| compound | space group | functional | reflectance (450 nm) [%] | reflectance (550 nm) [%] | reflectance (633 nm) [%] | reflectance (650 nm) [%] |
|---|---|---|---|---|---|---|
| Sn₂V₄Nb₃ | P3̄m1, trigonal | r2SCAN | 59 | 55 | 54 | 53 |
| Bi₂Hf₄AsP | P3̄m1, trigonal | r2SCAN | 45 | 44 | 44 | 44 |
| La₆SbAs₅ | C2/m, monoclinic | r2SCAN+rVV10 | 34 | 32 | 34 | 34 |
| BaMg2Zn4Al | R-3m | r2SCAN | 71 | 72 | 70 | 70 |